DFT results

stannite Cu2HgSiTe4 (temperature: 600, bands: hse06, carriers: holes, doping: 19) was studied in AMSET without the carriers' screening of phonons (r2SCAN's bands fitted to HSE06's, with spin-orbit coupling), where its hole mobility at 600 K (AMSET) equals 69 cm²/Vs, its hole drift mobility along the second-best axis at T = 600 K from AMSET equals 65 cm²/Vs, its ratio of POP to total scattering rate for holes in the pristine crystal at T = 600 K equals 92 %, its polar optical phonon scattering rate of holes in the pure crystal at 600 K equals 50.9 per ps, its AMSET carrier mobility at a p-type doping level of 10¹⁹ cm⁻³ and T = 600 K equals 58 cm²/Vs and its AMSET electrical conductivity at 600 K for a hole concentration of 10¹⁹ cm⁻³ equals 92 S/cm.

Within AMSET without the carriers' screening of phonons (r2SCAN's bands fitted to HSE06's, with spin-orbit coupling), ScSeS (P-1) is found to have a hole mobility at 600 K (AMSET) of 18 cm²/Vs, an AMSET-calculated p-type power factor maximized over carrier concentration at 600 K of 13.2 μW/(cm K²), a Seebeck coefficient calculated with AMSET at 600 K and a hole concentration of 10¹⁹ cm⁻³ of 413 uV/K, a maximum p-type thermoelectric figure of merit at 600 K (assumed κ_L) of 0.56, a hole drift mobility along the second-best axis at T = 600 K from AMSET of 13 cm²/Vs and a polar optical phonon scattering rate of holes in the pure crystal at 600 K of 173.9 per ps.

Within AMSET without the carriers' screening of phonons (r2SCAN's bands fitted to HSE06's, with spin-orbit coupling), NaAgIn2Se4 (P2/c) is found to have a hole mobility at 600 K (AMSET) of 10 cm²/Vs, an AMSET-calculated p-type power factor maximized over carrier concentration at 600 K of 16.5 μW/(cm K²), a Seebeck coefficient calculated with AMSET at 600 K and a hole concentration of 10¹⁹ cm⁻³ of 475 uV/K, a maximum p-type thermoelectric figure of merit at 600 K (assumed κ_L) of 0.71, a hole drift mobility along the second-best axis at T = 600 K from AMSET of 14 cm²/Vs and a polar optical phonon scattering rate of holes in the pure crystal at 600 K of 254.0 per ps.

YInS2 (R-3m) (temperature: 600, bands: hse06, carriers: holes, doping: 19) was studied in AMSET without the carriers' screening of phonons (r2SCAN's bands fitted to HSE06's, with spin-orbit coupling), where its hole mobility at 600 K (AMSET) equals 19 cm²/Vs, its hole drift mobility along the second-best axis at T = 600 K from AMSET equals 11 cm²/Vs, its ratio of POP to total scattering rate for holes in the pristine crystal at T = 600 K equals 97 %, its polar optical phonon scattering rate of holes in the pure crystal at 600 K equals 286.5 per ps, its AMSET carrier mobility at a p-type doping level of 10¹⁹ cm⁻³ and T = 600 K equals 18 cm²/Vs and its AMSET electrical conductivity at 600 K for a hole concentration of 10¹⁹ cm⁻³ equals 29 S/cm.

Within AMSET without the carriers' screening of phonons (r2SCAN's bands fitted to HSE06's, with spin-orbit coupling), HgP2 (Pna21) (temperature: 600, bands: hse06, carriers: holes, doping: 19) is found to have a hole mobility at 600 K (AMSET) of 26 cm²/Vs, a hole drift mobility along the second-best axis at T = 600 K from AMSET of 26 cm²/Vs, a ratio of POP to total scattering rate for holes in the pristine crystal at T = 600 K of 92 %, a polar optical phonon scattering rate of holes in the pure crystal at 600 K of 96.7 per ps, an AMSET carrier mobility at a p-type doping level of 10¹⁹ cm⁻³ and T = 600 K of 22 cm²/Vs and an AMSET electrical conductivity at 600 K for a hole concentration of 10¹⁹ cm⁻³ of 35 S/cm.

Cu3BO3 (R-3c) (temperature: 600, bands: hse06, carriers: holes, doping: 19) was studied in AMSET without the carriers' screening of phonons (r2SCAN's bands fitted to HSE06's, with spin-orbit coupling), where its hole mobility at 600 K (AMSET) equals 6 cm²/Vs, its hole drift mobility along the second-best axis at T = 600 K from AMSET equals 6 cm²/Vs, its ratio of POP to total scattering rate for holes in the pristine crystal at T = 600 K equals 97 %, its polar optical phonon scattering rate of holes in the pure crystal at 600 K equals 265.3 per ps, its AMSET carrier mobility at a p-type doping level of 10¹⁹ cm⁻³ and T = 600 K equals 5 cm²/Vs and its AMSET electrical conductivity at 600 K for a hole concentration of 10¹⁹ cm⁻³ equals 8 S/cm.

TlCuO (I-4m2) (temperature: 600, bands: hse06, carriers: holes, doping: 19) was studied in AMSET without the carriers' screening of phonons (r2SCAN's bands fitted to HSE06's, with spin-orbit coupling), where its hole mobility at 600 K (AMSET) equals 3 cm²/Vs, its hole drift mobility along the second-best axis at T = 600 K from AMSET equals 4 cm²/Vs, its ratio of POP to total scattering rate for holes in the pristine crystal at T = 600 K equals 98 %, its polar optical phonon scattering rate of holes in the pure crystal at 600 K equals 312.5 per ps, its AMSET carrier mobility at a p-type doping level of 10¹⁹ cm⁻³ and T = 600 K equals 3 cm²/Vs and its AMSET electrical conductivity at 600 K for a hole concentration of 10¹⁹ cm⁻³ equals 5 S/cm.

sulvanite-type Cu3TaTe4 (temperature: 600, bands: hse06, carriers: holes, doping: 19) was studied in AMSET without the carriers' screening of phonons (r2SCAN's bands fitted to HSE06's, with spin-orbit coupling), where its hole mobility at 600 K (AMSET) equals 195 cm²/Vs, its hole drift mobility along the second-best axis at T = 600 K from AMSET equals 195 cm²/Vs, its ratio of POP to total scattering rate for holes in the pristine crystal at T = 600 K equals 87 %, its polar optical phonon scattering rate of holes in the pure crystal at 600 K equals 14.6 per ps, its AMSET carrier mobility at a p-type doping level of 10¹⁹ cm⁻³ and T = 600 K equals 98 cm²/Vs and its AMSET electrical conductivity at 600 K for a hole concentration of 10¹⁹ cm⁻³ equals 157 S/cm.

Within AMSET without the carriers' screening of phonons (r2SCAN's bands fitted to HSE06's, with spin-orbit coupling), AgHg2AlTe4 (I-42m) (temperature: 600, bands: hse06, carriers: holes, doping: 19) is found to have a hole mobility at 600 K (AMSET) of 19 cm²/Vs, a hole drift mobility along the second-best axis at T = 600 K from AMSET of 18 cm²/Vs, a ratio of POP to total scattering rate for holes in the pristine crystal at T = 600 K of 95 %, a polar optical phonon scattering rate of holes in the pure crystal at 600 K of 154.4 per ps, an AMSET carrier mobility at a p-type doping level of 10¹⁹ cm⁻³ and T = 600 K of 18 cm²/Vs and an AMSET electrical conductivity at 600 K for a hole concentration of 10¹⁹ cm⁻³ of 28 S/cm.

Within AMSET without the carriers' screening of phonons (r2SCAN's bands fitted to HSE06's, with spin-orbit coupling), BaSn3S4 (Pm) is found to have a hole mobility at 600 K (AMSET) of 19 cm²/Vs, an AMSET-calculated p-type power factor maximized over carrier concentration at 600 K of 4.5 μW/(cm K²), a Seebeck coefficient calculated with AMSET at 600 K and a hole concentration of 10¹⁹ cm⁻³ of 311 uV/K, a maximum p-type thermoelectric figure of merit at 600 K (assumed κ_L) of 0.24, a hole drift mobility along the second-best axis at T = 600 K from AMSET of 24 cm²/Vs and a polar optical phonon scattering rate of holes in the pure crystal at 600 K of 192.0 per ps.

Within AMSET without the carriers' screening of phonons (r2SCAN's bands fitted to HSE06's, with spin-orbit coupling), CsNbMoTe4 (Pbcm) (temperature: 600, bands: hse06, carriers: holes, doping: 19) is found to have a hole mobility at 600 K (AMSET) of 12 cm²/Vs, a hole drift mobility along the second-best axis at T = 600 K from AMSET of 17 cm²/Vs, a ratio of POP to total scattering rate for holes in the pristine crystal at T = 600 K of 95 %, a polar optical phonon scattering rate of holes in the pure crystal at 600 K of 153.8 per ps, an AMSET carrier mobility at a p-type doping level of 10¹⁹ cm⁻³ and T = 600 K of 11 cm²/Vs and an AMSET electrical conductivity at 600 K for a hole concentration of 10¹⁹ cm⁻³ of 18 S/cm.

Within AMSET without the carriers' screening of phonons (r2SCAN's bands fitted to HSE06's, with spin-orbit coupling), CaPb4Se5 (R-3m) is found to have a hole mobility at 600 K (AMSET) of 74 cm²/Vs, an AMSET-calculated p-type power factor maximized over carrier concentration at 600 K of 2.5 μW/(cm K²), a Seebeck coefficient calculated with AMSET at 600 K and a hole concentration of 10¹⁹ cm⁻³ of 162 uV/K, a maximum p-type thermoelectric figure of merit at 600 K (assumed κ_L) of 0.14, a hole drift mobility along the second-best axis at T = 600 K from AMSET of 95 cm²/Vs and a polar optical phonon scattering rate of holes in the pure crystal at 600 K of 129.1 per ps.

MgCd4Te5 (I-4m2) was studied in AMSET without the carriers' screening of phonons (r2SCAN's bands fitted to HSE06's, with spin-orbit coupling), where its hole mobility at 600 K (AMSET) equals 16 cm²/Vs, its AMSET-calculated p-type power factor maximized over carrier concentration at 600 K equals 7.6 μW/(cm K²), its Seebeck coefficient calculated with AMSET at 600 K and a hole concentration of 10¹⁹ cm⁻³ equals 378 uV/K, its maximum p-type thermoelectric figure of merit at 600 K (assumed κ_L) equals 0.36, its hole drift mobility along the second-best axis at T = 600 K from AMSET equals 18 cm²/Vs and its polar optical phonon scattering rate of holes in the pure crystal at 600 K equals 148.7 per ps.

Within AMSET without the carriers' screening of phonons (r2SCAN's bands fitted to HSE06's, with spin-orbit coupling), Cu2HgTiSe4 (I-42m) (temperature: 600, bands: hse06, carriers: holes, doping: 19) is found to have a hole mobility at 600 K (AMSET) of 9 cm²/Vs, a hole drift mobility along the second-best axis at T = 600 K from AMSET of 12 cm²/Vs, a ratio of POP to total scattering rate for holes in the pristine crystal at T = 600 K of 95 %, a polar optical phonon scattering rate of holes in the pure crystal at 600 K of 152.7 per ps, an AMSET carrier mobility at a p-type doping level of 10¹⁹ cm⁻³ and T = 600 K of 8 cm²/Vs and an AMSET electrical conductivity at 600 K for a hole concentration of 10¹⁹ cm⁻³ of 13 S/cm.

Cd2AuGaTe4 (I-4) (temperature: 600, bands: hse06, carriers: holes, doping: 19) was studied in AMSET without the carriers' screening of phonons (r2SCAN's bands fitted to HSE06's, with spin-orbit coupling), where its hole mobility at 600 K (AMSET) equals 39 cm²/Vs, its hole drift mobility along the second-best axis at T = 600 K from AMSET equals 38 cm²/Vs, its ratio of POP to total scattering rate for holes in the pristine crystal at T = 600 K equals 94 %, its polar optical phonon scattering rate of holes in the pure crystal at 600 K equals 82.0 per ps, its AMSET carrier mobility at a p-type doping level of 10¹⁹ cm⁻³ and T = 600 K equals 34 cm²/Vs and its AMSET electrical conductivity at 600 K for a hole concentration of 10¹⁹ cm⁻³ equals 55 S/cm.

Within AMSET without the carriers' screening of phonons (r2SCAN's bands fitted to HSE06's, with spin-orbit coupling), Ag3NSeO3 (R3c) is found to have a hole mobility at 600 K (AMSET) of 1 cm²/Vs, an AMSET-calculated p-type power factor maximized over carrier concentration at 600 K of 3.7 μW/(cm K²), a Seebeck coefficient calculated with AMSET at 600 K and a hole concentration of 10¹⁹ cm⁻³ of 558 uV/K, a maximum p-type thermoelectric figure of merit at 600 K (assumed κ_L) of 0.21, a hole drift mobility along the second-best axis at T = 600 K from AMSET of 1 cm²/Vs and a polar optical phonon scattering rate of holes in the pure crystal at 600 K of 557.2 per ps.